Computed values

crystal & system & method & remark & stable charge across the gap of amorphous InGaZn4O7 [e] \\
\hline
gallium interstitial near the heterointerface of an amorphous Al$_2$O$_3$ film on amorphous InGaZn$_4$O$_7$ & a-Al$_2$O$_3$, 0.2 Å from interface 1, bonding 4 O (charge +3) / 3 O + 2 Zn (charge +1) & r²SCAN & one site in one model; shallow levels aren't counted; includes a wider rearrangement of the stack; the defect moves or rebonds away from this site; its depth differs with its charge & 3 \\
C on O's site with added H near the interface of amorphous HfO2 on amorphous InGaZn4O7 & 6.2 Å into the amorphous InGaZn4O7 from interface 1 & r²SCAN & one site in one model; shallow levels aren't counted; includes a wider rearrangement of the stack & 7 \\